Relaxed structures from a DFT study of ZrSi2 (Cmcm); C49 structure, axes c < a < b, in tension along [100]

They can include metastable forms, forms that only their symmetry keeps from distorting, and reference structures, such as a clean host or a free molecule. Many lattices were held, and may come from another functional.

The crystal (ZrSi2), relaxed in r2SCAN with its tensile strain held at 1% and its other strains free:
{"group": "Cmcm", "cell": {"a": 3.723, "b": 14.818, "c": 3.659}, "sites": [["Si", "4c", 0, 0.2505, 0.25], ["Si", "4c", 0, 0.448, 0.75], ["Zr", "4c", 0, 0.1058, 0.75]]}

The crystal (ZrSi2), relaxed in r2SCAN with its tensile strain held at 2.5% and its other strains free:
{"group": "Cmcm", "cell": {"a": 3.779, "b": 14.745, "c": 3.647}, "sites": [["Si", "4c", 0, 0.2508, 0.25], ["Si", "4c", 0, 0.4473, 0.75], ["Zr", "4c", 0, 0.1055, 0.75]]}

The crystal (ZrSi2), relaxed in r2SCAN with its tensile strain held at 5% and its other strains free:
{"group": "Cmcm", "cell": {"a": 3.871, "b": 14.638, "c": 3.627}, "sites": [["Si", "4c", 0, 0.2513, 0.25], ["Si", "4c", 0, 0.4463, 0.75], ["Zr", "4c", 0, 0.105, 0.75]]}

The crystal (ZrSi2), relaxed in r2SCAN with its tensile strain held at 7.5% and its other strains free:
{"group": "Cmcm", "cell": {"a": 3.963, "b": 14.557, "c": 3.606}, "sites": [["Si", "4c", 0, 0.2518, 0.25], ["Si", "4c", 0, 0.4456, 0.75], ["Zr", "4c", 0, 0.1047, 0.75]]}

The crystal (ZrSi2), relaxed in r2SCAN with its tensile strain held at 10% and its other strains free:
{"group": "Cmcm", "cell": {"a": 4.055, "b": 14.485, "c": 3.584}, "sites": [["Si", "4c", 0, 0.2522, 0.25], ["Si", "4c", 0, 0.445, 0.75], ["Zr", "4c", 0, 0.1043, 0.75]]}

The crystal (ZrSi2), relaxed in r2SCAN with its tensile strain held at 12.5% and its other strains free:
{"group": "Cmcm", "cell": {"a": 4.147, "b": 14.4, "c": 3.563}, "sites": [["Si", "4c", 0, 0.2526, 0.25], ["Si", "4c", 0, 0.4443, 0.75], ["Zr", "4c", 0, 0.1038, 0.75]]}

The crystal (ZrSi2), relaxed in r2SCAN with its tensile strain held at 15% and its other strains free:
{"group": "Cmcm", "cell": {"a": 4.239, "b": 14.306, "c": 3.545}, "sites": [["Si", "4c", 0, 0.0566, 0.25], ["Si", "4c", 0, 0.247, 0.75], ["Zr", "4c", 0, 0.3968, 0.25]]}

The crystal (ZrSi2), relaxed in r2SCAN with its tensile strain held at 17.5% and its other strains free:
{"group": "Cmcm", "cell": {"a": 4.332, "b": 14.211, "c": 3.524}, "sites": [["Si", "4c", 0, 0.2531, 0.25], ["Si", "4c", 0, 0.4426, 0.75], ["Zr", "4c", 0, 0.1028, 0.75]]}

The crystal (ZrSi2), relaxed in r2SCAN with its tensile strain held at 20% and its other strains free:
{"group": "Cmcm", "cell": {"a": 4.424, "b": 14.088, "c": 3.506}, "sites": [["Si", "4c", 0, 0.2534, 0.25], ["Si", "4c", 0, 0.4417, 0.75], ["Zr", "4c", 0, 0.102, 0.75]]}

The crystal (ZrSi2), relaxed in r2SCAN with its tensile strain held at 25% and its other strains free:
{"group": "Cmcm", "cell": {"a": 4.608, "b": 13.591, "c": 3.49}, "sites": [["Si", "4c", 0, 0.2555, 0.25], ["Si", "4c", 0, 0.4381, 0.75], ["Zr", "4c", 0, 0.0994, 0.75]]}

The crystal (ZrSi2), relaxed in r2SCAN with its tensile strain held at 22.5% and its other strains free:
{"group": "Cmcm", "cell": {"a": 4.516, "b": 13.909, "c": 3.496}, "sites": [["Si", "4c", 0, 0.254, 0.75], ["Si", "4c", 0, 0.4404, 0.25], ["Zr", "4c", 0, 0.1008, 0.25]]}

The crystal (ZrSi2), relaxed in PBEsol with its tensile strain held at 1% and its other strains free:
{"group": "Cmcm", "cell": {"a": 3.712, "b": 14.524, "c": 3.65}, "sites": [["Si", "4c", 0, 0.2505, 0.25], ["Si", "4c", 0, 0.4456, 0.75], ["Zr", "4c", 0, 0.1045, 0.75]]}

The crystal (ZrSi2), relaxed in PBEsol with its tensile strain held at 2.5% and its other strains free:
{"group": "Cmcm", "cell": {"a": 3.767, "b": 14.452, "c": 3.636}, "sites": [["Si", "4c", 0, 0.251, 0.25], ["Si", "4c", 0, 0.4449, 0.75], ["Zr", "4c", 0, 0.1042, 0.75]]}

The crystal (ZrSi2), relaxed in PBEsol with its tensile strain held at 5% and its other strains free:
{"group": "Cmcm", "cell": {"a": 3.859, "b": 14.357, "c": 3.611}, "sites": [["Si", "4c", 0, 0.2517, 0.25], ["Si", "4c", 0, 0.4439, 0.75], ["Zr", "4c", 0, 0.1038, 0.75]]}

The crystal (ZrSi2), relaxed in PBEsol with its tensile strain held at 7.5% and its other strains free:
{"group": "Cmcm", "cell": {"a": 3.951, "b": 14.279, "c": 3.587}, "sites": [["Si", "4c", 0, 0.2523, 0.25], ["Si", "4c", 0, 0.443, 0.75], ["Zr", "4c", 0, 0.1033, 0.75]]}

The crystal (ZrSi2), relaxed in PBEsol with its tensile strain held at 10% and its other strains free:
{"group": "Cmcm", "cell": {"a": 4.042, "b": 14.196, "c": 3.562}, "sites": [["Si", "4c", 0, 0.2528, 0.25], ["Si", "4c", 0, 0.4422, 0.75], ["Zr", "4c", 0, 0.1029, 0.75]]}

The crystal (ZrSi2), relaxed in PBEsol with its tensile strain held at 12.5% and its other strains free:
{"group": "Cmcm", "cell": {"a": 4.134, "b": 14.109, "c": 3.537}, "sites": [["Si", "4c", 0, 0.2533, 0.25], ["Si", "4c", 0, 0.4413, 0.75], ["Zr", "4c", 0, 0.1024, 0.75]]}

The crystal (ZrSi2), relaxed in PBEsol with its tensile strain held at 15% and its other strains free:
{"group": "Cmcm", "cell": {"a": 4.226, "b": 14.022, "c": 3.513}, "sites": [["Si", "4c", 0, 0.2538, 0.25], ["Si", "4c", 0, 0.4403, 0.75], ["Zr", "4c", 0, 0.1018, 0.75]]}

The crystal (ZrSi2), relaxed in PBEsol with its tensile strain held at 17.5% and its other strains free:
{"group": "Cmcm", "cell": {"a": 4.318, "b": 13.923, "c": 3.49}, "sites": [["Si", "4c", 0, 0.2543, 0.25], ["Si", "4c", 0, 0.4393, 0.75], ["Zr", "4c", 0, 0.1011, 0.75]]}

The crystal (ZrSi2), relaxed in PBEsol with its tensile strain held at 22.5% and its other strains free:
{"group": "Cmcm", "cell": {"a": 4.502, "b": 13.455, "c": 3.466}, "sites": [["Si", "4c", 0, 0.2561, 0.25], ["Si", "4c", 0, 0.4358, 0.75], ["Zr", "4c", 0, 0.0986, 0.75]]}

The crystal (ZrSi2), relaxed in PBEsol with its tensile strain held at 20% and its other strains free:
{"group": "Cmcm", "cell": {"a": 4.41, "b": 13.729, "c": 3.475}, "sites": [["Si", "4c", 0, 0.255, 0.25], ["Si", "4c", 0, 0.4378, 0.75], ["Zr", "4c", 0, 0.1, 0.75]]}

The crystal (ZrSi2), relaxed in PBEsol with its tensile strain held at 25% and its other strains free:
{"group": "Cmcm", "cell": {"a": 4.594, "b": 13.181, "c": 3.445}, "sites": [["Si", "4c", 0, 0.2591, 0.25], ["Si", "4c", 0, 0.4331, 0.75], ["Zr", "4c", 0, 0.0978, 0.75]]}

The crystal (ZrSi2), relaxed in RPBE with its tensile strain held at 1% and its other strains free:
{"group": "Cmcm", "cell": {"a": 3.758, "b": 14.844, "c": 3.687}, "sites": [["Si", "4c", 0, 0.2505, 0.25], ["Si", "4c", 0, 0.4468, 0.75], ["Zr", "4c", 0, 0.1054, 0.75]]}

The crystal (ZrSi2), relaxed in RPBE with its tensile strain held at 2.5% and its other strains free:
{"group": "Cmcm", "cell": {"a": 3.814, "b": 14.77, "c": 3.674}, "sites": [["Si", "4c", 0, 0.2509, 0.75], ["Si", "4c", 0, 0.4461, 0.25], ["Zr", "4c", 0, 0.1051, 0.25]]}

The crystal (ZrSi2), relaxed in RPBE with its tensile strain held at 5% and its other strains free:
{"group": "Cmcm", "cell": {"a": 3.907, "b": 14.673, "c": 3.651}, "sites": [["Si", "4c", 0, 0.2516, 0.75], ["Si", "4c", 0, 0.4451, 0.25], ["Zr", "4c", 0, 0.1046, 0.25]]}

The crystal (ZrSi2), relaxed in RPBE with its tensile strain held at 7.5% and its other strains free:
{"group": "Cmcm", "cell": {"a": 4.0, "b": 14.594, "c": 3.628}, "sites": [["Si", "4c", 0, 0.2521, 0.75], ["Si", "4c", 0, 0.4444, 0.25], ["Zr", "4c", 0, 0.1042, 0.25]]}

The crystal (ZrSi2), relaxed in RPBE with its tensile strain held at 10% and its other strains free:
{"group": "Cmcm", "cell": {"a": 4.093, "b": 14.519, "c": 3.603}, "sites": [["Si", "4c", 0, 0.2526, 0.75], ["Si", "4c", 0, 0.4437, 0.25], ["Zr", "4c", 0, 0.1038, 0.25]]}

The crystal (ZrSi2), relaxed in RPBE with its tensile strain held at 12.5% and its other strains free:
{"group": "Cmcm", "cell": {"a": 4.186, "b": 14.43, "c": 3.58}, "sites": [["Si", "4c", 0, 0.0572, 0.75], ["Si", "4c", 0, 0.247, 0.25], ["Zr", "4c", 0, 0.3967, 0.75]]}

The crystal (ZrSi2), relaxed in RPBE with its tensile strain held at 15% and its other strains free:
{"group": "Cmcm", "cell": {"a": 4.279, "b": 14.34, "c": 3.56}, "sites": [["Si", "4c", 0, 0.2535, 0.75], ["Si", "4c", 0, 0.4419, 0.25], ["Zr", "4c", 0, 0.1028, 0.25]]}

The crystal (ZrSi2), relaxed in RPBE with its tensile strain held at 17.5% and its other strains free:
{"group": "Cmcm", "cell": {"a": 4.372, "b": 14.25, "c": 3.537}, "sites": [["Si", "4c", 0, 0.2538, 0.75], ["Si", "4c", 0, 0.441, 0.25], ["Zr", "4c", 0, 0.1022, 0.25]]}

The crystal (ZrSi2), relaxed in RPBE with its tensile strain held at 20% and its other strains free:
{"group": "Cmcm", "cell": {"a": 4.465, "b": 14.144, "c": 3.515}, "sites": [["Si", "4c", 0, 0.2542, 0.75], ["Si", "4c", 0, 0.4401, 0.25], ["Zr", "4c", 0, 0.1015, 0.25]]}

The crystal (ZrSi2), relaxed in RPBE with its tensile strain held at 25% and its other strains free:
{"group": "Cmcm", "cell": {"a": 4.651, "b": 13.578, "c": 3.501}, "sites": [["Si", "4c", 0, 0.064, 0.75], ["Si", "4c", 0, 0.243, 0.25], ["Zr", "4c", 0, 0.4009, 0.75]]}

The crystal (ZrSi2), relaxed in RPBE with its tensile strain held at 23.75% and its other strains free:
{"group": "Cmcm", "cell": {"a": 4.605, "b": 13.791, "c": 3.502}, "sites": [["Si", "4c", 0, 0.2557, 0.25], ["Si", "4c", 0, 0.4376, 0.75], ["Zr", "4c", 0, 0.0999, 0.75]]}

The crystal (ZrSi2), relaxed in RPBE with its tensile strain held at 22.5% and its other strains free:
{"group": "Cmcm", "cell": {"a": 4.558, "b": 13.925, "c": 3.505}, "sites": [["Si", "4c", 0, 0.2552, 0.75], ["Si", "4c", 0, 0.4385, 0.25], ["Zr", "4c", 0, 0.1005, 0.25]]}
